Calculated properties

HSE06 hybrid DFT predicts that a (001)-oriented surface of SrMg6La5 [Immm, #71] (slab thickness = 8.4 Å) has a calculated band gap of 0.00 eV.

HSE06 hybrid DFT gives a (110)-oriented surface of Fe4PtPd2Ni3 [P4mm, #99] (slab thickness = 7.4 Å) a density of states within about 0.2 eV of the Fermi level of 0.276 states/eV per atom, a spin polarisation near the Fermi level of -7.21 % and a largest spin moment on one atom of 3.540 μB.